First-principles data

monoclinic intermetallic Mo2W3 (C2/m, #12) / DFT (PBE) / volume 15.9 A^3/atom
orthorhombic scandium indium aluminum nitride (Sc2InAl2N5) (Immm, #71), uniaxial strain ε = -3% along [100] / DFT (r2SCAN) / volume 10.4 A^3/atom
monoclinic nickel phosphorus trisulfide (C2/m, #12), uniaxial strain ε = +2.4% along [010] / PBE+D3(BJ) (remark: not the ground state) / volume 17.9 A^3/atom
CsPbClI2 (Pmmm), at 4 GPa / WC / volume 35.9 A^3/atom
rhombohedral TiSiC2 (R3m, #160), uniaxial strain ε = +1.6% along [11-20] / MACE-MPA-0 (machine-learned potential) / volume 11.8 A^3/atom
rhombohedral In4AlP3As2 (R3m, #160) / DFT (PBE) / volume 26.4 A^3/atom
orthorhombic intermetallic MnFePd2 (Pmmm, #47) / PET-OMat-S (machine-learned potential) / volume 12.9 A^3/atom
rhombohedral HfMoCN (R3m, #160) / DFT (r2SCAN) / volume 11.1 A^3/atom